Within r2SCAN, the (021) face of orthorhombic Y8Pt8O27 (Pmm2) (remark: may be polar) is found to have a surface energy σ of 1.63 J m⁻². Within r2SCAN+U, Mn2RhO6 (P42/mnm) is found to have a theoretical direct gap Eg^dir of 0.36 eV. Within the Boltzmann equation for a metal (on r2SCAN's electron-phonon coupling, with PBEsol's spin-orbit correction), In3AsTe2 (P-3m1) (spin-orbit: if heavy) is found to have an electron-phonon resistivity ρe-ph at T = 300 K of 15.68 uOhm cm, a lowest principal value of ρe-ph at 300 K from r2SCAN with any correction for spin-orbit interaction of 15.66 uOhm cm, a resistivity along the most resistive direction divided by that along the least resistive (r²SCAN, any spin-orbit correction included) of 1.00, an electronic mean free path ℓ at T = 300 K from r²SCAN, with any spin–orbit coupling correction included of 10.7 nm, an electron transport relaxation time τtr at 300 K (Drude model, r2SCAN, incl. any SOC correction) of 8.6 fs and an electrical resistivity of a square nanowire 8 nm wide at 300 K (r2SCAN, with any SOC correction) of 36.7 uOhm cm. rhombohedral LaWN3 (R3c) (temperature: 300) was studied in Boltzmann equation in r2SCAN, where its direction-averaged lattice contribution to the thermal conductivity at 300 K from Boltzmann transport theory at the r2SCAN level equals 7.51 W/mK, its lowest principal lattice thermal conductivity at 300 K from the phonon Boltzmann equation with r2SCAN force constants equals 6.86 W/mK, its κL,max/κL,min at 300 K (r2SCAN, BTE) equals 1.14, its average relative linewidth ⟨Γ/ω⟩ at 300 K from the r2SCAN phonon Boltzmann equation equals 1.87 % and its relative coherence contribution to the lattice thermal conductivity at 300 K (BTE, r2SCAN) equals 6.75 %. triclinic LiLa2VO6 (P-1) (temperature: 300) was studied in Boltzmann equation in PET-MAD, on a structure that the potential relaxed and DFT didn't, where its average lattice thermal conductivity at 300 K from the Boltzmann transport equation with a machine-learned potential equals 3.56 W/mK, its κL along the highest-κL direction (BTE, MLIP, 300 K) equals 4.73 W/mK, its smallest principal value of the MLIP-based BTE lattice thermal conductivity tensor at 300 K equals 1.79 W/mK, its ratio of maximum to minimum directional lattice thermal conductivity at 300 K from the Boltzmann transport equation with a machine learning interatomic potential equals 2.65, its average lattice thermal conductivity without isotope scattering at 300 K from the Boltzmann transport equation with a machine-learned interatomic potential equals 3.57 W/mK and its mode-averaged relative phonon linewidth ⟨Γ/ω⟩ (MLFF + BTE, 300 K) equals 2.29 %. Within r2SCAN, the (10-13) surface of Rb2W3O9(SeO3) (P63) is found to have a surface energy σ of 0.48 J m⁻². NbGaSi (Cmcm) was studied in r2SCAN+D4, where its calculated density equals 6.92 g/cm3, its decomposition energy (negative if stable) equals -2 meV/atom and its DOS at the Fermi level equals 0.22 per eV per atom. The (201) surface of Rb4Pd2PoSe2S (Pmma) was studied in r2SCAN+rVV10, where its ionization potential equals 3.04 eV. Within r2SCAN, rhombohedral Na2Zn17 (R-3m) is found to have a heat of formation of -0.05 eV per atom. tetragonal TaW4Si9P (I4mm) was studied in r2SCAN, where its V/N equals 13.6 Å³/atom. SrGe3Si4 (P-3m1) was studied in Meep, on r2SCAN, where its polarization extinction ratio (PER) of the wire grid at 365 nm equals 53.6 dB and its pass-axis transmittance of the wire grid at 365 nm equals 55 %. Within PBEsol, orthorhombic MoO2 (Pbcn) is found to have a net magnetization of 0.00 μB per atom. tetragonal OsB4 (I4_1/acd) was studied in HSE06, where its V/N equals 7.8 Å³/atom. triclinic CaCo6O12 (P-1) (temperature: 300) was studied in Boltzmann equation in r2SCAN+U, where its mode-averaged phonon linewidth normalized by frequency at 300 K in r2SCAN with a Hubbard U correction equals 0.6 %. Within r2SCAN, Si7As5 (P2/m) is found to have a V/N of 24.9 Å³/atom. Within r2SCAN+rVV10, tetragonal LiBaN (P4_2/mmc) is found to have a V/N of 20.4 Å³/atom. cubic Nb2O3F3 (F-43m) was studied in r2SCAN (remark: the magnetic order is undecided), where its net magnetization equals 0.12 μB per atom. triclinic K11In(PO4)4 (P1) was studied in r2SCAN+rVV10, where its incompressibility equals 39 GPa. Within r2SCAN, cubic Zn2Pt3O8 (P4_332) is found to have a heat of formation of -0.87 eV per atom. tetragonal Cu5NiGa2S8 (I-4m2) (wavelength: 555, thickness: 200) was studied in r2SCAN, where its lowest of the three principal plasma energies equals 1.72 eV, its second-largest principal plasma energy ħω_p as a fraction of the largest equals 0.81, its photon-energy span of the optically clear window above the lowest-lying plasmon mode equals 0.00 eV, its spectral reflectance at 555 nm equals 7 %, its −ε′/ε″ (555 nm) equals 0.00 and its CIELAB lightness equals 37. Within r2SCAN, Co2NiSi6 (P-3m1) is found to have a spectral bandwidth of optical hyperbolicity of 0.00 eV, a chroma in the L*a*b* color space of 12, a CIELAB lightness of 63, a CIELAB a* of 0.00, a CIE b* of -12 and a lowest of the three principal plasma energies of 5.26 eV. orthorhombic LiTi3N4 (Cmmm) was studied in a learned potential, quasi-harmonic to first order, on a structure that the potential relaxed and DFT didn't, where its αc (300 K, MLIP) equals 8.7 10⁻⁶/K. Within r2SCAN+rVV10, trigonal Cr3Te2Se2 (P-3m1) is found to have a V/N of 22.4 Å³/atom. NbSiB (Cmcm) (spin-orbit: if heavy) was studied in r2SCAN, where its electron-phonon resistivity at 300 K along the direction of highest conductivity equals 7.04 uOhm cm, its ratio of the resistivity along the least conductive direction to that along the most conductive equals 2.01, its electrical resistivity due to phonon scattering at 77 K in the Ziman approximation, using r2SCAN with any correction for spin-orbit interaction equals 0.57 uOhm cm, its temperature coefficient of the phonon-limited resistivity at 300 K (r2SCAN, with any spin-orbit correction) equals 0.466 % per K, its electron transport relaxation time τtr at 300 K (Drude model, r2SCAN, incl. any SOC correction) equals 35.1 fs and its r²SCAN intraband plasma frequency with spin-orbit coupling correction, if any equals 3.82 eV. Within r2SCAN, cubic FeCo6Ni (Fm-3m) is found to have a heat of formation of 0.00 eV per atom. The (010) face of orthorhombic MgAl2SiN4 (Pmn2_1) was studied in r2SCAN, where its surface energy σ equals 2.14 J m⁻². Within r2SCAN+U, RbMnHfF7 (Cmcm) (remark: the magnetic order is undecided) is found to have a net magnetization of 0.00 μB per atom. Within r2SCAN+rVV10, trigonal CsInO (P3_121) is found to have a heat of formation of -1.22 eV per atom. hexagonal MoRe3B4 (P-6m2) was studied in r2SCAN, where its V/N equals 10.6 Å³/atom. In experiments on VO2 (P21/c), the work function is 4.81 eV. The (60-1) face of VO2(B) was studied in r2SCAN, where its electron work function equals 4.99 eV. rhombohedral Ba2Ag17 (R-3m) was studied in r2SCAN, where its photon-energy span of the optically clear window above the lowest-lying plasmon mode equals 0.00 eV, its spectral bandwidth of optical hyperbolicity equals 0.00 eV, its chroma in the L*a*b* color space equals 4, its CIELAB lightness equals 92, its CIELAB a* equals 0.00 and its CIE b* equals 4. The (10-14) face of rhombohedral Sc2AsS (R-3m) was studied in r2SCAN, where its electron work function equals 3.25 eV.